We ran SCAN on F7GaRbSc (Imma, orthorhombic) (remark: doubtful: it includes the strain energy of another functional's geometry) and found that its total energy with respect to the Amm2-ordered phase is -10.61 meV/atom.
When Al5As7Ga3P (R3m, rhombohedral) (1.5 GPa) is calculated with DFT-r2SCAN, the hole effective mass m_h* harmonically averaged over directions is 0.261 m0.
We ran DFT-PBEsol on O4SnZn2 (I-42d, tetragonal) (2.5 GPa) and found that its computed lowest direct band-gap energy E_dir is 0.700 eV.
We ran EAM (force field) on MoPt3Ni (C2/c) and found that its cell volume per atom is 14.3 Å^3/atom.
When AgLa4S7 (C2/m, monoclinic) is calculated with SevenNet-0 (machine-learned potential), the compression modulus is 63 GPa.
We ran vdW-DF-cx on F6GaTl (R-3, rhombohedral) and found that its average electron effective mass is 0.56 m0.
We ran r2SCAN+rVV10 on HfTaTeSSe2 (Pm) and found that its a-axis length is 6.287 angstrom, its b-axis lattice constant is 3.620 angstrom, its unit-cell edge length c is 25.32 angstrom, its mass per unit volume is 7.803 g/cc, its average nearest-neighbor distance ⟨d_NN⟩ is 2.604 angstrom and its conventional-cell β is 90.06 degrees.
We ran DFT-r2SCAN on Cd8Ge (I4/mmm, tetragonal) and found that its mass per unit volume is 8.341 g/cc, its average nearest-neighbor distance ⟨d_NN⟩ is 3.104 angstrom, its a-axis length is 9.324 angstrom, its unit-cell edge length c is 4.451 angstrom and its average distance from the Cd site to its 12 nearest neighbors is 3.122 angstrom.